Simulation summary

Compound	Symmetry	Case	Method	Adsorption energy of CH3 on an anion [eV]
Bi2MgO6	P42/mnm	(110) surface, on: anion	r2SCAN meta-GGA	-1.55